compound; symmetry; case; theory; remark; result
Sc₄RhGa₃; -; (110)-oriented film, about 9 Å thick; DFT-PBEsol; -; work function 3.88 eV
Mg₂RhSi; #194; (10-10) surface plane, 10.8 Å film; HSE03; doubtful; density of states within about 0.2 eV of the Fermi level 0.340 states/eV per atom
AsP₃; -; Se at the As position in a sheet, 1 in 12; HSE12s; doubtful; electron affinity 4.36 eV
Ba₃Al₂GeSi; -; (100)-oriented film, about 11 Å thick (on the ordered crystal's own axes); BEEF-vdW; -; density of states within about 0.2 eV of the Fermi level 0.952 states/eV per atom
TiCu₂; #63; (100) surface plane, 15.7 Å film; HISS; -; calculated band gap 0.00 eV
UFe₅Si₃; #123; neutral vacant Fe site (14-fold site), 36-atom cell, from the pure elements; DFT-r2SCAN; doubtful: it includes the strain energy of another functional's geometry; defect formation energy 2.24 eV
ZnHfN₂; #122; (110) surface plane, 6.6 Å film; DFT-PBEsol; -; surface energy 1.76 J/m2
CrGaSe₃; #11; -; rVV10; -; lowest optical phonon at the zone centre (negative if imaginary) 35.38 cm⁻¹
Hf2TiVN4; R-3m; -; DFT-r2SCAN; -; "density of states within about 0.2 eV of the Fermi level 0.470 states/eV per atom; shear modulus (Hill average) 174.6 GPa; Young's modulus (Hill average) 432.8 GPa; elastic constant C11 494.5 GPa; elastic constant C12 163.1 GPa; elastic constant C13 173.4 GPa"
HgTlCl; #129; (100) surface plane, 10.9 Å film; DFT-r2SCAN; -; "mean distance to the nearest neighbour 3.037 Å; shortest distance between two atoms 2.811 Å"
Zr₆BI₁₂; #148; neutral interstitial B, 38-atom cell; DFT-PBEsol; -; density of states within about 0.4 eV of the Fermi level 0.320 states/eV per atom
CdTiTeO₆; #149; (11-20) surface plane, 5.2 Å film; r²SCAN+D3(BJ)-ATM; -; electron affinity 5.42 eV
Sc₅SiTe₄; #87; Ge at the Si position, 1 in 4; DFT-PBEsol; -; density of states within about 0.4 eV of the Fermi level 0.552 states/eV per atom
rhombohedral BaBiO₃; -; Pb at the Bi position (site 1 of 2), 1 in 6; rev-vdW-DF2; -; calculated gap between filled and empty levels 0.000 eV
TiPt₃S₃Se₅; #8; Bi at the Se position (site 5 of 5), 1 in 10; r²SCAN+D3(BJ); -; substitution energy 0.84 eV
AgCu₂; #8; Co at the Cu position (site 3 of 6), 1 in 24; DFT-PBEsol; -; substitution energy 0.85 eV
LaAuS₂; #51; (001) surface plane, 11.5 Å film; HISS; -; ionization energy 5.18 eV
Ba₂IrO₆; #225; neutral vacant Ba site, 72-atom cell, from the pure elements; BEEF-vdW; doubtful: it includes the strain energy of another functional's geometry; defect formation energy 8.28 eV
VSe2; -; sheet; HISS; -; electron affinity 5.66 eV
Ga₆Al₂As₇Sb; #8; -; DFT-r2SCAN; -; mean electron mass 0.09 m_e
CuGaTe₂; #156; (11-20) surface plane, 8.5 Å film; mBEEF; -; ionization energy 4.94 eV
Zr₂Ti₂CrN₅; #107; -; MS-B86bl; not the ground state; "density of states within about 0.2 eV of the Fermi level 0.353 states/eV per atom; spin polarisation near the Fermi level -6.29 %; largest spin moment on one atom 2.695 μB"
L12 MgPt₃; -; (111) surface plane, 6.8 Å film; DFT-PBEsol; -; work function 5.02 eV
ZrTi₃S₄Se₄; -; 2D sheet; DFT-PBEsol; -; work function 5.45 eV
Ba₅As₂; #15; -; DFT-r2SCAN; -; density of states within about 0.4 eV of the Fermi level 0.842 states/eV per atom
Ir₅Sn₇; #107; Sb at the Sn position (site 2 of 3), 1 in 21; BEEF-vdW; -; density of states within about 0.4 eV of the Fermi level 0.373 states/eV per atom
HfTa₂Te₆; #12; 2D sheet, 2 layers; DFT-r2SCAN; -; work function 4.74 eV
Mg₃PdZn; -; (110)-oriented film, about 9 Å thick (on the ordered crystal's own axes); DFT-HSE06; -; work function 3.45 eV
Hf₃TiNi₂Si₄; #38; -; DFT-r2SCAN; -; energy of formation -0.78 eV/atom
HfTiMoCo; F-43m; (110) surface, 4.4 Å film; DFT-PBEsol; -; work function 4.24 eV
YNiCu; -; (110)-oriented film, about 9 Å thick (on the ordered crystal's own axes); DFT-HSE06; -; work function 3.06 eV
Fe2P2O7; P21/c; (010) surface, 9.8 Å film; DFT-r2SCAN; -; largest spin moment on one atom 3.531 μB